DFT results

We ran OFR2 on Re substituting for W in hexagonal WC (space group P-6m2) (1 in 18) and found that its density of states within about 0.4 eV of the Fermi energy is 0.133 states/eV per atom. We ran hybrid DFT (HSE06) on a neutral Y-on-La antisite defect (Y_La) in La2 Mg1 O1 Y1 (space group No. 123) (supercell of 30 atoms) and found that its density of states within about 0.4 eV of the Fermi energy is 0.683 states/eV per atom. We ran DFT-PBEsol on a neutral Mn vacancy (Va_Mn) (site 2 of 2) in Mn (space group No. 194) (supercell of 36 atoms) and found that its density of states within about 0.4 eV of the Fermi energy is 1.379 states/eV per atom. We ran HSE03 on Mg2LaSi2 (space group I4/mmm) and found that its density of states within about 0.4 eV of the Fermi energy is 0.381 states/eV per atom. We ran r²SCAN+rVV10+SOC on B1 Ge3 Ta5 (space group No. 193) and found that its density of states within about 0.4 eV of the Fermi energy is 0.402 states/eV per atom. When a neutral vacant vanadium site (Va_V) in C3 Nb4 Ta1 V1 (space group No. 1) (supercell of 36 atoms) is calculated with r²SCAN+D3(BJ)-ATM, the density of states within about 0.4 eV of the Fermi energy is 0.473 states/eV per atom. We ran r²SCAN+SOC on Au-site In (In_Au) (3-fold site) in Au6 Ge3 Sr2 (space group No. 157) (sublattice concentration 1/18) and found that its density of states within about 0.4 eV of the Fermi energy is 0.360 states/eV per atom. When Ca1 Pd2 Sc2 (space group No. 127) is calculated with r²SCAN+SOC, the density of states within about 0.4 eV of the Fermi energy is 0.784 states/eV per atom. We ran SCAN+rVV10 on 1T-NbS2 (space group P-3m1) and found that its density of states within about 0.4 eV of the Fermi energy is 0.514 states/eV per atom. We ran DFT (r2SCAN) on a neutral In interstitial in La9In3O2 (space group P-3m1) (28-atom cell) and found that its density of states within about 0.4 eV of the Fermi energy is 0.848 states/eV per atom. We ran DFT (LDA) on Zn-site Al (Al_Zn) (7-fold site) in Ge3 La2 Zn6 (space group No. 189) (sublattice concentration 1/18) and found that its density of states within about 0.4 eV of the Fermi energy is 0.220 states/eV per atom. We ran DFT (r2SCAN) on a neutral vacant La site (Va_La) in La4 Pt1 (space group No. 87) (supercell of 25 atoms) and found that its density of states within about 0.4 eV of the Fermi energy is 1.242 states/eV per atom. When As1 In2 N1 (space group No. 26) is calculated with HSE12s, the density of states within about 0.4 eV of the Fermi energy is 0.049 states/eV per atom. When N1 Ta2 (space group No. 162) is calculated with vdW-DF3-opt2, the density of states within about 0.4 eV of the Fermi energy is 0.377 states/eV per atom. When Hf2 Se3 Te3 Ti1 (space group No. 156) is calculated with DFT (r2SCAN) (remark: doubtful), the density of states within about 0.4 eV of the Fermi energy is 0.240 states/eV per atom. We ran rVV10 on a neutral vacant Se site (Va_Se) (site 6 of 7) in Mo2 Se7 Te1 V2 (space group No. 8) (supercell of 24 atoms) and found that its density of states within about 0.4 eV of the Fermi energy is 0.330 states/eV per atom, its net spin magnetization integrated over the cell is 0.037 Bohr magnetons and its maximum atom-resolved spin moment is 0.414 Bohr magnetons. We ran DFT-PBEsol on a neutral vacant Sn site (Va_Sn) in La9 Sc1 Sn2 (space group No. 123) (supercell of 24 atoms) and found that its density of states within about 0.4 eV of the Fermi energy is 1.407 states/eV per atom. We ran HISS on Ag1 Al2 Cu1 Ti2 (space group No. 38) and found that its density of states within about 0.4 eV of the Fermi energy is 0.334 states/eV per atom, its DOS spin polarization near E_F is 4.06 % and its maximum atom-resolved spin moment is 1.406 Bohr magnetons. When Sc6CuSe2 (space group P-62m) is calculated with LAK, the density of states within about 0.4 eV of the Fermi energy is 0.925 states/eV per atom. We ran rev-vdW-DF2 on Pt-site Mo (Mo_Pt) in Cr3Si-type Nb3Pt (sublattice concentration 1/8) and found that its density of states within about 0.4 eV of the Fermi energy is 1.000 states/eV per atom. When Al8 Ni1 Zr2 (space group No. 123) is calculated with TM, the density of states within about 0.4 eV of the Fermi energy is 0.380 states/eV per atom. We ran optPBE-vdW on Cu1 Pd3 Zn1 (space group No. 63) and found that its density of states within about 0.4 eV of the Fermi energy is 0.531 states/eV per atom. When Zn-site Li (Li_Zn) in Mg1 Sn1 Zn1 (space group No. 36) (sublattice concentration 1/8) is calculated with hybrid DFT (HSE06), the density of states within about 0.4 eV of the Fermi energy is 0.200 states/eV per atom. When Se substituting for Te (4-fold site) in Zr4BTe4 (space group C2/m) (1 in 12) is calculated with optPBE-vdW, the density of states within about 0.4 eV of the Fermi energy is 0.371 states/eV per atom. When Ag3 Ti4 (space group No. 139) is calculated with hybrid DFT (HSE06), the density of states within about 0.4 eV of the Fermi energy is 0.377 states/eV per atom. When Sc-site Lu (Lu_Sc) (12-fold site) in As2 Mo1 Sc6 (space group No. 189) (sublattice concentration 1/18) is calculated with DFT-PBEsol, the density of states within about 0.4 eV of the Fermi energy is 0.797 states/eV per atom. When a neutral O interstitial in Hf2Se3Te (space group C2/m) (24-atom cell) is calculated with r²SCAN+D3(BJ), the density of states within about 0.4 eV of the Fermi energy is 0.055 states/eV per atom. We ran hybrid DFT (HSE06) on a neutral vacant Hf site (Va_Hf) in Al3 Hf2 Pd1 (space group No. 194) (supercell of 36 atoms) and found that its density of states within about 0.4 eV of the Fermi energy is 0.580 states/eV per atom. We ran DFT (r2SCAN) on Ba2 Cu1 Ga7 (space group No. 35) (remark: doubtful) and found that its density of states within about 0.4 eV of the Fermi energy is 0.329 states/eV per atom. We ran r²SCAN+D3(BJ) on a neutral Se vacancy (site 2 of 5) in Ti2Sn2SSe7 (space group P1) (36-atom cell) and found that its density of states within about 0.4 eV of the Fermi energy is 0.217 states/eV per atom. When Fe1 Os1 Ru2 Ta12 (space group No. 8) is calculated with optPBE-vdW, the density of states within about 0.4 eV of the Fermi energy is 0.679 states/eV per atom and the excess enthalpy over a mechanical mixture of C2/m Ta6FeRu and C2/m Ta6OsRu is 0.581 meV atom⁻¹. We ran DFT (LDA) on Au4 Pd3 Ti2 (space group No. 12) and found that its density of states within about 0.4 eV of the Fermi energy is 0.483 states/eV per atom.